Calculated properties

At the rev-vdW-DF2 level, a stack of α-In2Se3 (fourfold side up), α-In2Se3 (fourfold side down) and α-In2Se3 (fourfold side down) (bottom to top) in AcBbA BcCaB CaAbC stacking (anion positions in capital letters, lowest atomic plane first) (remark: not checked against measurements; rough, as the gap is nearly or fully closed; sensitive to the choice of valence shells) shows an areal binding energy per interlayer interface of 16.76 meV/Å².
At the PBEsol on HSE06 geometries level, the lithium-magnesium pair (Li_Zn–Mg_Zn) in InGaZnO₄ (P2/m) (Ga and Zn ordered in rows, charge 0, spin 1/2, about C1 symmetry, nucleus: Ga with 4 O at 1.84 to 1.88 Å, 2.65 Å from the atom with the most spin) (remark: the isotropic part lacks core polarization) shows a gallium-69 contact hyperfine constant of -20.1 MHz and a ⁶⁹Ga anisotropic hyperfine parameter b (A∥ = a + 2b) of -0.16 MHz.
According to HSE06-D3(BJ)//r2SCAN+rVV10, the reaction O-H* + Ti(NMe2)4 → O-Ti(NMe2)3* + HNMe2 (first ligand exchange) on hydroxylated monoclinic ZrO₂(001), with 7.5 bridging OH per nm² (1.07 nm² surface cell) (remark: not checked against measurements; crowded by its periodic images) has an E_ads before reaction (negative = bound) of -1.62 eV.
At the PBEsol level, the band of the symmetric N-H stretch of weakly hydrogen-bonded NH2 bonded to Hf and Si (one mode per cell) at the reacting site after the step N-H* + HfCl4 → N-HfCl3* + HCl on α-cristobalite SiO₂(101) slab bearing 4.9 NH₂ per square nanometer of surface (1.6 nm² supercell) (remark: not checked against measurements; one of several forms of this termination; the product may have lower forms; rough, from few k-points) shows an in-plane IR intensity per cell (x + y) of 190 km/mol.
At the transition-state theory on RPBE//r2SCAN+rVV10 level, the reaction SiH4(g) + H* → SiH3* + H2(g) (exchange with a surface group; the molecule's H atom bonds to the surface group's H atom, and the rest of the molecule stays on the surface) at a surface N atom on hydrogen-terminated InN(0001̄) surface (θ(H) = 3/4, in-plane cell area 1.30 nm²) (remark: not checked against measurements) shows a lg(r/s⁻¹) per free surface site, gas → TS, 1 Torr, 400 °C of -3.5, a lg(r/s⁻¹) per free surface site, gas → TS, 1 Torr, 550 °C of -2.3 and a lg(r/s⁻¹) per free surface site, gas → TS, 1 Torr, 700 °C of -1.4.
According to rev-vdW-DF2, an ordered monolayer of the phosphonic acid C4H11O3P (R-PO(OH)2 → RPO3H* + ½ H2, R = butyl) on clean palladium (111) surface (remark: not checked against measurements; r2SCAN+rVV10's magnetism here may be an artefact; a small difference, which magnifies errors) has a reaction energy per additional molecule as coverage goes from 3.81 to 4.36 nm⁻² (negative if favourable) of -0.6 eV and a reaction energy per additional molecule as coverage goes from 4.36 to 5.09 nm⁻² (negative if favourable) of -0.5 eV.
According to optB88-vdW//rev-vdW-DF2, Al–Cl bond cleavage in adsorbed AlCpCl2 to AlCpCl* + Cl* on RuAl(110) with mixed Al/Ru termination (remark: the same calculation in rev-vdW-DF2 missed its lab check; an adsorbate's ring lies on the surface, and has nearly left its metal; the top lies below the separated reactants or products) has a barrier height from the adsorbed reactant to the transition state of 0.29 eV.
At the harmonic transition-state theory on optB88-vdW//rev-vdW-DF2 level, the reaction Ti(CH3)2(Cp)* → Ti(CH3)(Cp)* + CH3* on Si-terminated TiSi(210) (axes b < c < a) (remark: the same calculation in rev-vdW-DF2 missed its lab check on barriers) shows a log10 of the rate constant of the forward reaction in s⁻¹ at 200 °C of 7.5, a log10 of the rate constant of the forward reaction in s⁻¹ at 300 °C of 8.5, a log10 of the rate constant of the forward reaction in s⁻¹ at 400 °C of 9.1 and a 300 °C reverse rate constant per site at unit coverages, log10(k/s⁻¹) of 7.0.
At the HSE06 level, a near-interfacial C_i defect in the SiO₂-on-4H-SiC(11̄00) structure (0.6 Å from interface 2 inside amorphous SiO₂, coordinated by 1 C + 1 O in the +2 charge state and by 1 C + 2 Si in the -2 state) (remark: one site in one model; this method missed its lab check) shows a (+1/0) charge transition level above the a-SiO₂ VBM of 4.05 eV, an EC − Et (+1/0, a-SiO₂) of 3.42 eV, an E(0/-1) − EV in terms of the 4H-SiC valence band edge of 2.94 eV, an E_CBM − ε(0/-1) in 4H-SiC of 0.20 eV, a (0/-1) charge transition level above the a-SiO₂ VBM of 5.42 eV and an EC − Et (0/-1, a-SiO₂) of 2.05 eV.
At the r2SCAN+rVV10 level, a 6-atom Au cluster on bare CoSi₂(111), ending in a Si-Co-Si trilayer (most favorable adsorption geometry found, cluster unreacted with the surface) (remark: this method missed its lab check; a larger cell may hold a lower, longer shape) shows an E_detach (one atom to an isolated adatom) of -0.35 eV.
According to PBEsol, N grain boundary diffusion along the Σ9 (221)[11̄0] symmetric tilt boundary in fcc Ir (remark: the same calculation in r2SCAN missed its lab check) has a segregation energy from the Ir lattice interior, most stable bulk site as reference (negative = stable segregation) of -1.39 eV.
At the HSE06 level, Mg on Hf's site in HfO2 (P42/nmc) (with the pure elements as reservoirs) (remark: a hybrid suits this metal reservoir poorly; not checked against measurements) shows a formation energy at the VBM for charge state +2 of 3.53 eV.
At the HISS + one-dimensional multiphonon theory with HSE06 coupling level, a vacant tin site in rutile SnO₂ (P4₂/mnm) (net spin moment: 1 μB for charge -1, 2 μB for charge -2, metastable defect configuration for charge -1) (remark: may be a broken-symmetry spin state; one charge is never the lowest (negative U); from an extrapolated curve; other routes probably dominate; such values missed their lab check badly, and real capture can be far faster) shows a direct multiphonon-emission cross section for valence-band hole capture at 300 K, q = -2 of 3.6e-17 cm².
At the G0W0 from r2SCAN + r2SCAN relaxation energies level, a substitutional potassium impurity at the yttrium site in YAl₃N₄ (Cm) (ordered alloy) (remark: the host's gap may be too narrow; not converged with the cell's size; not checked against measurements) shows a (-/2-) defect level above the top of the valence band of 1.83 eV.
At the ωB97M-V/SMD//B3LYP-D4 level, aqueous scission of the Si-Si bond in SiHF-Si by OH⁻ together with N(CH₃)₄⁺ on the edge of a 10-atom silicon cage terminated with H, a cluster model of Si (100) (1 M pre-complexed etchant, +3 explicit H2O, associative route) (remark: this method missed its lab check) shows a relative electronic energy of the pre-reactive complex (separated reactants set to zero) of -36.0 kJ/mol, a ΔE_elec of the first intermediate (adduct) vs. separated reactants of -103.5 kJ/mol, an electronic energy of the second intermediate (bond cleaved, new group on the central atom) relative to the separated reactants of -105.6 kJ/mol, an electronic energy of the third saddle point (H transfer) relative to the separated-reactant limit of -84.8 kJ/mol and a product complex (PC) electronic energy relative to infinitely separated reactants of -168.9 kJ/mol.
At the r2SCAN+rVV10 level, initially unpassivated ruthenium (0001) surface with iodine adsorbed to an areal density of 11.9 atoms/nm² (surface unit cell of 0.76 nm²) (remark: a rebuilt layer, which a real surface needn't reach) shows a mean Bader charge on the unmodified surface, lifted Ru bonded to 5 added I of -0.06 e and a mean q_Bader(Ru) after modification, lifted surface Ru bonded to 5 added I atoms of 0.45 e.